DFT results

- SiH4 adsorption on clean P4_2/mnm TiO2(110), coverage 0.87 per nm², intact: RPA@PBEsol//r²SCAN+rVV10 (remark: not checked against measurements; depends on the slab's thickness; at best metastable, as a reacted form is lower in r2SCAN+rVV10) adsorption energy, negative when adsorption is favourable -0.36 eV
- amorphous form of InGaZnO4, Zn atom (neighbours O at 1.98, 2.03, 2.04 and 2.14 Å; H at 1.71 Å; nearest metal Ga at 2.84 Å; 1.71 Å from the defect) at interstitial H (charge -1; as H on metal; nearest metals Zn at 1.7 Å, Ga at 1.8 Å, Zn at 2.7 Å, Ga at 2.9 Å and Zn at 3.0 Å): LAK on r²SCAN geometries (remark: such values missed their lab check; a learned potential made the glass; usually not the lowest form at this charge) C_Q(⁶⁷Zn) -14.5 MHz, asymmetry parameter of the nuclear quadrupole interaction 0.79
- diamond cubic Si [Fd-3m], Nb on Si's site, net spin 0 μB at charge +1 and 1 μB at charge 0: HSE06 (+/0) CTL above the VBM 0.39 eV, (+/0) CTL below the CBM 0.75 eV [lab value: Si (Fd-3m): defect level below the conduction band = 0.62 eV (for Nb, donor, Nb implanted, junction space-charge techniques)]
- β-Si3N4 [P63/m], Si-site Mg: HSE06 (remark: a further charge may be stable) maximum stable charge state 0.00 e, lower end of the stable charge-state range -2 e
- α-quartz SiO2 [P3221], Si-site Zn, net spin 2 μB at charge +2 and 1 μB at charge +1: r²SCAN (remark: it has rearranged away from the named sites; the same atoms are lower as another defect; the spin is unsure; one charge would lose its carrier to a band; such energies were too low in their lab check) photon energy of vertical emission on electron capture at charge +2, if radiative 6.29 eV, E_opt (vertical), hole photoionization to the valence band from charge +2 0.31 eV
- a-Ta2O5 surface, OH coverage 4.7 nm⁻², reaction O-H* + Ti(OiPr)4 → O-Ti(OiPr)3* + iPrOH (first ligand exchange), 1.27 nm² cell: r²SCAN+rVV10 (remark: this method missed its lab check on barriers; one patch of a glass that a learned potential made) energy barrier measured from the adsorbed state 0.71 eV, apparent barrier referenced to separated reactants -1.61 eV, reverse barrier height with respect to the products in their adsorbed state 0.44 eV, Ea,overall incl. desorption (largest energy increase from any state to a later one) 1.25 eV
- the gas-phase dissociative ionization e⁻ + AsH2(NCO) → AsH2 + NCO⁺ + 2 e⁻: B2GP-PLYP-D3(BJ)//ωB97X-D3(BJ) (remark: not checked against measurements) thermochemical threshold Eth(0 K) 14.98 eV
- Ti(CH3NCH2)(N(CH3)2)2Cp adsorbed on Si-terminated C49-TiSi2(021) (axes a < c < b): optB88-vdW//rev-vdW-DF2 (remark: the same calculation in rev-vdW-DF2 missed its lab check) formation energy w.r.t. Ti(s) + CH4(g) + NH3(g) + H2(g) 7.84 eV
- amorphous InGaZn4O7 capped with amorphous Al2O3, O vacancy with 2 N in place of 2 O beside it (charge +3; spin moment 1 μB; 1.3 Å into the amorphous Al2O3 from the interface; nearest its centre are Al at 1.2 Å, N at 1.6 Å and N at 1.9 Å) in a stack: PBEsol on HSE06 geometries (remark: atoms' shifts narrowly missed their lab check; one small model of the interface; includes a wider rearrangement of the stack; atoms move off their sites) initial-state Al 2p BE with the defect minus that without it, for one atom 3.4 Å from the defect center 0.97 eV, initial-state Al 2p BE with the defect minus that without it, for one atom 3.6 Å from the defect center 0.29 eV, initial-state Al 2p BE with the defect minus that without it, for one atom 3.7 Å from the defect center 1.14 eV, initial-state O 1s BE with the defect minus that without it, for one atom 3.8 Å from the defect center -0.17 eV, initial-state O 1s BE with the defect minus that without it, for one atom 4.1 Å from the defect center 1.34 eV, initial-state Al 2p BE with the defect minus that without it, for one atom 4.3 Å from the defect center 1.27 eV
- gas-phase reaction InI2 → InI + I: a collision-limit estimate on ωB97M-V//PBE0-D3(BJ) (remark: not checked against measurements) log10 of an upper bound on the high-pressure rate constant in s⁻¹ at 200 °C 5.2, log10 of an upper bound on the high-pressure rate constant in s⁻¹ at 300 °C 6.9, log10 of an upper bound on the high-pressure rate constant in s⁻¹ at 400 °C 8.1
- gas-phase reaction In(OH) → In + OH: CCSD(T)//PBE0-D3(BJ) (remark: not checked against measurements; spin-orbit coupling is treated only roughly) reaction enthalpy for bond cleavage at 298 K 390.7 kJ mol⁻¹
- polar orthorhombic (Pca21) Hf0.5Zr0.5O2 with Mg on 9.38% of the cation sites and compensating vacancies on 4.69% of the O sites, stress-free, one quasi-random Zr15Hf14Mg3O61 cell: r²SCAN+rVV10 εr^S (static, mean) 24.9, static dielectric tensor component ε11 at fixed strain, with 1 along the long axis a 20.0, clamped static relative permittivity along b 24.5, εc at fixed strain (static, polar axis) 30.3
- H2 on Mo(321) with 16.2 preadsorbed Si atoms per nm², 1.11 nm² cell: r²SCAN+rVV10//rev-vdW-DF2 (remark: the same calculation in rev-vdW-DF2 missed its lab check on clean surfaces; it may split as it lands; it binds differently on the clean surface) adsorption energy difference from the bare surface (positive if weaker) 0.50 eV
- monoclinic ordered In0.125Al0.875N [Cm], In-site Er, an ordered alloy: DD-RSH-CAM nearest-neighbour distance dNN of Er (neighbour: N), charge +2 2.13 Å, erbium displacement from the lattice site in the +2 charge state 0.12 Å, nearest-neighbour distance dNN of Er (neighbour: N), charge +1 2.12 Å, erbium displacement from the lattice site in the +1 charge state 0.13 Å, nearest-neighbour distance dNN of Er (neighbour: N), charge 0 2.13 Å, erbium displacement from the lattice site in the 0 charge state 0.04 Å
- threefold-coordinated Ge atom with one dangling bond and three Ge neighbours, near the interface between Al2O3 and Ge(001), 0.7 Å into the Ge from interface 1, the upper (001) face of Ge against Al2O3, total charge 0, reaction: among the atoms of Ge• + HF, a step that breaks Ge-Ge and O-H and forms Ge-H and Ge-O: LC-ωPBE (remark: one path at one site in one model; a more direct path may be much lower; not checked against measurements) activation energy of the forward reaction 1.76 eV, reverse reaction barrier 0.10 eV
- CH2 adsorbed on Sc/Si-terminated ScSi(010) (axes c < a < b): rev-vdW-DF2 (remark: the program warned about an electronic state) net charge of the adsorbed species by Bader analysis -1.30 e, ΔΦ upon adsorption (1 adsorbate per 1.16 nm²) 0.12 eV, highest unscaled harmonic adsorbate frequency ω_max 3000 cm-1